Within ωB97M-V/C-PCM//B3LYP-D4, oxidation of the Ge-Ge bond of cluster-model germanium, GeH(OH)₂-GeH₃, by H₂O₂ with added NH₃ in water (nonconcerted oxidation, 3 additional explicit H₂O, 1 M preformed etchant complex) (remark: this method missed its lab check; ωB97M-V's barriers for Ge and SiGe are far above those from measured etch rates) is found to have a Gibbs energy barrier at 25 °C (largest rise from the reactants or any minimum reached first) of 100.6 kJ/mol and a log10 of the Eyring rate per bond in s⁻¹ (25 °C, 1 mol/L of preassociated etchant) of -4.8.